Simulation summary

Within TASK, In on As's site near the interface of HfO2 on In-terminated InAs(001) (1.1 Å into the InAs from interface 2, the lower cation-terminated (001) face of InAs against HfO2, at a site bonded to 4 In) (remark: one site in one model; a metastable level in HSE06; includes a wider rearrangement of the stack; its depth differs with its charge; the same calculation in HSE06 missed its lab check) is found to have an ε(+1/0) − E_VBM, InAs of 0.04 eV. a near-interface arsenic vacancy in the Al2O3/In-terminated InAs(001) stack (2.0 Å deep in InAs, measured from interface 1 (upper cation-terminated (001) face of InAs against Al2O3), 4 In neighbours) was studied in r2SCAN (remark: one site in one model; one charge is only metastable; a nearby site is lower; a lower state of another sort isn't counted; includes a wider rearrangement of the stack; the defect moves or rebonds away from this site; not converged with the cell's size; a charge may be bound only by the small cell; the same calculation in HSE06 missed its lab check), where its ε(+1/0) − E_VBM, InAs equals 0.86 eV.